DFT results

compound  space group  case  method  remark  result
CaGe(BO3)2  R-3  point defect Ge_B  HSE06  -  ε(+/-) − E_v 4.87 eV; E_c − ε(+/-) 1.83 eV
YNi6Si6  P-4b2  (001) slab, terminated by Y over 2 Si  r²SCAN  -  work function Φ 3.1 eV
α-Al2O3  R-3c  C on Al's site next to interstitial O  HSE06  some electrons of C_Al–O_i(-5) may be the host's own; C_Al–O_i(-5) may not be converged; C_Al–O_i(-7) is lower with its parts further apart; the host may rearrange around C_Al–O_i(-7); some electrons of C_Al–O_i(-7) may be the host's own; C_Al–O_i(-7) may not be converged  ε(5-/7-) − E_v 7.69 eV; E_c − ε(5-/7-) 0.42 eV
HoNiAl2  Cmcm  (100) slab, terminated by HoNiAl2 over HoNiAl2  r²SCAN  -  surface energy per unit area 1.8 J m-2
MgZnTe2  I-42d  point defect Li_Zn  HSE06  further charges may be stable  acceptor ionization energy (0/-) 0.11 eV; E_c − ε(0/-) 2.68 eV
BiRuSbO6  P-31c  (10-10) slab, terminated by half a layer of Bi2O4 over RuSb  r²SCAN  -  outward displacement of the outermost Bi atoms relative to the slab centre -0.29 angstrom
Ge3N4  I-43d  (100) slab, terminated by half a layer of N over 2 Ge and, on the other side, terminated by half a layer of N over Ge  r²SCAN  -  mean surface energy γ 2.17 J m-2; height of occupied surface states above the valence-band maximum (VBM) 0.33 eV; energy of the lowest unoccupied surface state below the CBM 0.51 eV; isotropic part of the mean tensile surface stress -0.7 N/m
MnNiAs  P-62m  (10-10) slab, terminated by Mn over As  r²SCAN  -  sphere-integrated magnetic moment of the topmost manganese atoms 4.04 Bohr magnetons